{"compound": "LaGeSi", "space_group": "P6_3/mmc", "method": "DFT-PBEsol", "volume [Å^3/atom]": 22.1}
{"compound": "Ca2NCl", "space_group": "R-3m", "method": "PET-OMAD-S (machine-learned potential)", "volume [Å^3/atom]": 18.4}
{"compound": "Zr2TaWN2", "space_group": "P4mm", "method": "revPBE", "volume [Å^3/atom]": 15.1}
{"compound": "TaSiC2", "space_group": "R3m", "method": "DFT-PBEsol", "volume [Å^3/atom]": 12.1}
{"compound": "TiSi3C4", "space_group": "P-4m2", "system": "-2% biaxial strain in the (001) plane", "method": "GFN1-xTB (tight binding)", "volume [Å^3/atom]": 11.1}
{"compound": "WSiAs", "space_group": "P4/nmm", "method": "PET-MAD-S 1.6 (machine-learned potential)", "volume [Å^3/atom]": 15.3}
{"compound": "HfZrSi2O8", "space_group": "I-4m2", "method": "DFT (LDA)", "volume [Å^3/atom]": 10.5}
{"compound": "BeSnS2", "space_group": "P-4m2", "method": "DFT (LDA)", "volume [Å^3/atom]": 20.3}